Calculated properties

| compound | space group | functional | reflectance at 450 nm [%] | reflectance at 550 nm [%] | reflectance at 633 nm [%] | reflectance at 650 nm [%] |
|---|---|---|---|---|---|---|
| Ba2ZnSn3 | Pmm2 | r²SCAN | 41 | 47 | 44 | 43 |
| RhCuSn₄ | I4/mcm, #140 | r²SCAN | 62 | 62 | 63 | 64 |
| BaSr₂Zn₃ | P4/mmm, #123 | r²SCAN | 64 | 60 | 60 | 60 |
| Ru5Rh | Amm2 | r²SCAN | 73 | 72 | 69 | 69 |